Calculated properties

Calculations on Pd6Zn2B (space group Fm-3m) with WC yield a N(E) within ~0.2 eV of EF of 0.424 states/eV per atom.
With HSE06, we obtain for the ScLa₂Te₂S₂(100) surface (space group I4/mmm) (7.2 Å film) a N(E) within ~0.2 eV of EF of 0.281 states/eV per atom.
With rev-vdW-DF2, we obtain for the W₃Nb₅(110) surface (space group P4/mmm) (6.8 Å film) a N(E) within ~0.2 eV of EF of 1.067 states/eV per atom.
With WC, we obtain for RuTa₂N₃ (space group P6̄2m) a N(E) within ~0.2 eV of EF of 0.495 states/eV per atom.
Calculations on the Cu₂Pd(001) surface (space group I4/mmm) (13.4 Å film) with r2SCAN yield a N(E) within ~0.2 eV of EF of 0.295 states/eV per atom.
With PBEsol, we obtain for the (11-20) surface of PdSe (space group R3m) (21.2 Å film) a N(E) within ~0.2 eV of EF of 0.424 states/eV per atom.
Calculations on the (100) surface of β-ZrSi (space group Cmcm) (5.6 Å film) with AM05 yield a N(E) within ~0.2 eV of EF of 0.757 states/eV per atom.
With BEEF-vdW, we obtain for the (010) surface of Ba3LaO4 (space group C2/m) (9.4 Å film) a N(E) within ~0.2 eV of EF of 0.375 states/eV per atom.
Calculations on the (10-10) surface of CaCu2Si (space group R-3m) (3.5 Å film) with SCAN+rVV10 yield a N(E) within ~0.2 eV of EF of 0.322 states/eV per atom.
Calculations on the (100) surface of Pt4Pd3 (space group Immm) (5.5 Å film) with HSE06 yield a N(E) within ~0.2 eV of EF of 1.161 states/eV per atom.
Calculations on a thin (110)-oriented layer of Ag₂RuSc₃ (about 9 Å thick (on the ordered crystal's own axes), with Mg for the outermost Ag) with r2SCAN yield a N(E) within ~0.2 eV of EF of 0.925 states/eV per atom.
With r2SCAN, we obtain for the Cu₃Ag₄(001) surface (space group I4/mmm) (12.6 Å film) a N(E) within ~0.2 eV of EF of 0.264 states/eV per atom.
With SOGGA, we obtain for the (11-20) surface of HfTiN (space group P3m1) (6.2 Å film) a N(E) within ~0.2 eV of EF of 0.800 states/eV per atom.
Calculations on the BiSn₂Sr₂(110) surface (space group Cmmm) (13.1 Å film) with HSE06 yield a N(E) within ~0.2 eV of EF of 0.342 states/eV per atom.
Calculations on a thin (101̄1)-oriented layer of Ga₈Pd₆Mg (about 12 Å thick (on the ordered crystal's own axes), with In for the outermost Ga) with HSE06 yield a N(E) within ~0.2 eV of EF of 0.240 states/eV per atom.
With PBEsol, we obtain for the Ni₇Pt₃(110) surface (space group C2/m) (14.0 Å film) a N(E) within ~0.2 eV of EF of 1.626 states/eV per atom, a spin polarization ratio near the Fermi energy of -59.59 % and a largest on-site spin moment of 0.781 μB.